DFT results

Compound  Symmetry  System  Functional  Remark  Calculated band gap [eV]
MnTl₂SiS₄  I-42m  with the lattice vectors of Tl₂MnSiSe₄  HISS  -  1.85
AlTiO₃  R-3  ε_biax = +0.5% in the (0001) plane  r²SCAN  -  0.00
H₄GeNCl₃  R3  -  r²SCAN  -  2.45
M-type LuTaO4  C2/c  +1% biaxial strain in the (001) plane  HSE  -  5.73
FeLaO₃  R-3c  ↑↓↑↓ spin order  HSEsol  -  3.49
InPd₄Ni  Cmmm  under 6 GPa  HISS  doubtful: it relaxed to a cell whose proportions differ from the given one's by over 8%  0.00
GeSn₂Zn₃O₆  P4mm  under 3 GPa  r2SCAN+rVV10  -  1.68
InNaP  P-1  -  HSE  -  0.75
BeZnSeTe  Ima2  -  HSE  -  2.41
CuPtCo₅  I4mm  applied [110]–[001] shear of +2.25%  r²SCAN  -  0.00
InSc₃  Pm-3m  -  HSEsol  -  0.00
Cd2Mn2SSe3  P1  -  PBEsol+DMFT  -  1.72